| formula | space group | system | functional | remark | axial hyperfine parameter b of ⁹¹Zr (defined by A∥ = a + 2b) [MHz] |
|---|---|---|---|---|---|
| monoclinic ZrO2 | P21/c | Al on Zr's site next to N on O's site, charge +1, spin 1/2, on the O site with 3 Zr at a mean 2.09 Å, about C1 symmetry, nucleus: Zr with 6 O at 2.03 to 2.30 Å and 1 N at 2.24 Å, 2.24 Å from the atom with the most spin | HSE | this charge is never the stable one; the isotropic part lacks core polarization | 0.62 |
| HfZrO4 | Pc | Ga on Hf's site next to N on O's site, polar orthorhombic phase, Hf and Zr in alternate (001) planes, charge -1, spin 1/2, on the O site with 2 Hf and 1 Zr at a mean 2.11 Å, about C1 symmetry, nucleus: Zr with 6 O at 2.02 to 2.31 Å and 1 N at 2.25 Å, 2.25 Å from the atom with the most spin | PBEsol on HSE06 geometries | this charge is never the stable one; the isotropic part lacks core polarization | -0.77 |